With r2SCAN+rVV10, we obtain for cubic InP (110) grown on orthorhombic ScAlN₂ (110) [wurtzite (10-10)], lattice match 2 a work of separation W_sep of 1.21 J m-2, a shortest film–substrate distance of 1.76 Å and a dipole potential step across the interface of 1.68 eV. Calculations on C15 YPt₂ (111) deposited on trigonal SrZn₂P₂ (0001) with r2SCAN+rVV10 with HSE06 band edges (remark: this method failed a lab check: a barrier's change between two metals on one substrate) yield a φ_Bn of 0.845 eV and a φ_Bp of 0.600 eV. With HSE06 with r2SCAN's spin-orbit shift, we obtain for a bilayer with SnS on top of MoₓW₁₋ₓSe₂ (x = 0.75) a theoretical energy gap of the bottom layer of 1.78 eV and a theoretical energy gap of the top layer of 2.13 eV. Calculations on orthorhombic CaZrO₃ (100) on a tetragonal CuInSe₂ (110) substrate, lattice match 2 with r2SCAN+rVV10 with HSE06 band edges yield a valence band step from the substrate to the film of -3.09 eV and a conduction band step from the substrate to the film of 1.80 eV. With r2SCAN+rVV10 with HSE06 band edges, we obtain for a bilayer with BiI₃ on top of SnSe₂ (remark: this method failed a lab check: barrier for holes) a valence band step from the top layer to the bottom layer of 0.312 eV. Calculations on an Al (110) contact to 1L MoSSe (Se side down) with r2SCAN+rVV10 with HSE06 band edges (remark: this method failed a lab check: a barrier's change between two contacts, against spectra) yield a φ_Bn of 0.562 eV and a φ_Bp of 1.39 eV. With r2SCAN+rVV10, we obtain for Re(0001) on LiCl(110) (rock salt structure) an interlayer distance at the interface of 2.58 Å. With HSE06+SOC, we obtain for In0.75Al0.25As/InAs on AlP0.25Sb0.75(001) a conduction band step from the first layer to the second layer of -0.334 eV, a valence band step from the second layer to the first layer of -0.190 eV, a theoretical energy gap of the first layer of 0.839 eV and a theoretical energy gap of the second layer of 0.315 eV.